Computed values

Pd2PtSn4 in No. 12 by DFT (r2SCAN) -> states at Fermi level with spin-orbit coupling 0.37 per eV per atom
Ni2Rh7Ir2 in No. 2 by DFT (r2SCAN) -> states at Fermi level with spin-orbit coupling 1.23 per eV per atom, cohesive energy with spin-orbit coupling 5.33 eV/atom
Y8P3Te3S in No. 166 by r2SCAN+rVV10 -> states at Fermi level with spin-orbit coupling 0.39 per eV per atom
PtIn4 in No. 139 by DFT (r2SCAN) -> states at Fermi level with spin-orbit coupling 0.42 per eV per atom
HfTa2Se4S2 in No. 6 by r2SCAN+rVV10 -> states at Fermi level with spin-orbit coupling 0.23 per eV per atom
PtAg2Au9 in No. 123 by DFT (r2SCAN) -> states at Fermi level with spin-orbit coupling 0.26 per eV per atom
MnV2Te6 in No. 12 by r2SCAN+rVV10 -> states at Fermi level with spin-orbit coupling 0.46 per eV per atom
Ba3LaHf2O9 in No. 164 by DFT (r2SCAN) -> states at Fermi level with spin-orbit coupling 0.64 per eV per atom
ScHf3C2Se2 in No. 156 by DFT (r2SCAN) -> states at Fermi level with spin-orbit coupling 0.32 per eV per atom
CaIrIn4 in No. 51 by DFT (r2SCAN) -> states at Fermi level with spin-orbit coupling 0.22 per eV per atom
Ag3Au5 in No. 25 by DFT (r2SCAN) -> states at Fermi level with spin-orbit coupling 0.29 per eV per atom
Y2Sc2CBi2 in I4/mmm by DFT (r2SCAN) -> states at Fermi level with spin-orbit coupling 0.50 per eV per atom
HfNiAu in No. 63 by DFT (r2SCAN) -> states at Fermi level with spin-orbit coupling 0.31 per eV per atom
ZrAu3Zn in C2/m by DFT (r2SCAN) -> states at Fermi level with spin-orbit coupling 0.24 per eV per atom
Mg4Pt15In in P4/mmm by DFT (r2SCAN) -> states at Fermi level with spin-orbit coupling 0.94 per eV per atom
Hf2W4Al3C3 in No. 15 by DFT (r2SCAN) -> states at Fermi level with spin-orbit coupling 0.39 per eV per atom, cohesive energy with spin-orbit coupling 6.70 eV/atom
Ca2NiPtP2 in No. 26 by DFT (r2SCAN) -> states at Fermi level with spin-orbit coupling 0.10 per eV per atom, cohesive energy with spin-orbit coupling 4.59 eV/atom
La3Ce2UN6 in C2/m by DFT (r2SCAN) -> states at Fermi level with spin-orbit coupling 0.40 per eV per atom
LaPt4Bi in No. 216 by DFT (r2SCAN) -> states at Fermi level with spin-orbit coupling 0.57 per eV per atom
ReOBr4 in No. 87 by r2SCAN+rVV10 -> states at Fermi level with spin-orbit coupling 0.41 per eV per atom
PdBi in No. 14 by DFT (r2SCAN) -> states at Fermi level with spin-orbit coupling 0.52 per eV per atom
Y6PtAs2Se3 in No. 12 by DFT (r2SCAN) -> states at Fermi level with spin-orbit coupling 0.52 per eV per atom
CuTa4Te4Se4 in No. 216 by DFT (r2SCAN) -> states at Fermi level with spin-orbit coupling 0.49 per eV per atom
VCrIr6 in P-6m2 by DFT (r2SCAN) -> states at Fermi level with spin-orbit coupling 0.58 per eV per atom, cohesive energy with spin-orbit coupling 6.18 eV/atom